Computed values

GFN1-xTB (tight binding) gives Ga6AlN6As in R3m (at 2 GPa) a volume per atom of 13.9 A^3/atom.
r2SCAN meta-GGA predicts that Zr2Si in I4/mcm has a DOS near EF (about ±0.2 eV) of 0.441 states/eV per atom.
GGA-PBEsol predicts that MoCoPt2 in Pmm2 (spin spiral, turn angle 90°) has a magnetic moment per atom of 0.00 μB/atom.
HSE03 gives YCo2As2 in I4/mmm a DOS near EF (about ±0.2 eV) of 0.270 states/eV per atom, a spin polarisation near the Fermi level of -7.23 % and a maximum local spin moment of 1.152 μ_B.
HSE12s predicts that Hf2MoIn in P4/mmm has a theoretical VBM–CBM gap of 0.00 eV.
PET-OMAD-S (machine-learned potential) predicts that LuGa2Al4P7 in Imm2 (remark: without LO-TO splitting) has a highest phonon wavenumber at q = 0 (without LO–TO splitting) of 461 cm-1.
r2SCAN meta-GGA gives CoNiGe2 in P21/m a DOS near EF (about ±0.2 eV) of 0.492 states/eV per atom.
rev-vdW-DF2 gives W2VSe4Te2 in P3m1 a volume per atom of 22.6 A^3/atom.
r2SCAN meta-GGA predicts that Ba2NiAg3Si2 in P3m1 (at 6 gigapascals) has a DOS near EF (about ±0.2 eV) of 0.402 states/eV per atom.
rVV10 gives C7H7N5O2S in P-1 (at 6 GPa) a minimum optical phonon frequency ω_min at the Γ point (imaginary modes negative) of 71.12 cm-1.
HSE06+D3(BJ) predicts that 1T-NbSe2 in P-3m1 (+1.2% uniaxial strain along [1-100]) has a DOS near EF (about ±0.2 eV) of 0.516 states/eV per atom and a mean Fermi velocity ⟨vF⟩ of 5.285 10⁵ m/s.
SevenNet-l3i5 (machine-learned potential) predicts that V3Nb2 in R-3m has a B0 of 170 GPa.